formula	space group	case	functional	remark	result
ScAl	Pm-3m, No. 221	zirconium atom occupying an aluminum lattice site, element-rich limits at μi = μi(pure element) or where a vacancy formation energy reaches zero, other compounds neglected	DFT (r2SCAN)	not checked against measurements	solution energy of Zr under Sc-rich conditions, relative to bulk Zr -0.32 eV; solution energy of Zr under Al-rich conditions, relative to bulk Zr 0.67 eV
GaN	-	pair made of a fluorine atom occupying a nitrogen lattice site and a scandium atom occupying a gallium lattice site, overall spin moment 0 μB when the defect charge is +2, 1 μB when it is +1	r2SCAN + one-dimensional multiphonon theory with HSE06 coupling	one charge is never the lowest (negative U); one vibration describes it poorly; from an extrapolated curve; such values missed their lab check badly, and real capture can be far faster	σn (direct multiphonon, 300 K, q = +2) 9.6e-16 cm²